- otherwise clean Si(001)-2×1 under +3.0% in-plane strain, reaction Cl* + H* → HCl(g) (recombinative desorption) at neighbouring atoms of two dimers in one row (Si-Cl and Si-H), cell cross-section 2.51 nm² parallel to the surface: RPBE//r2SCAN+rVV10 (remark: r2SCAN+rVV10 missed its lab check on barriers; a bare dimer is flat rather than buckled in some state; a lower path may exist; on this stretched face a flat dimer may be lower; the saddle may be that of another motion) activation energy Ea 2.19 eV, reverse activation barrier measured from the adsorbed final state 0.02 eV, overall activation energy, largest rise from any state to a later one, with desorption included 2.32 eV